DFT results

crystal & case & functional & Hirshfeld charge on Ni [e] & Hirshfeld charge on the hydroxyl group [e] & Hirshfeld charge on the 1-dimethylamino-2-propoxo ligand [e] & Hirshfeld ρ$_{s}$(Ni) & Hirshfeld ρ$_{s}$(OH ligand) & Hirshfeld spin population on the 1-dimethylamino-2-propoxo ligand \\
\hline
gaseous Ni(OH)(dmap) & name: (1-dimethylamino-2-propoxo)(hydroxo)nickel & ωB97X-D3(BJ) & 0.36 & -0.30 & -0.05 & 1.64 & 0.12 & 0.25 \\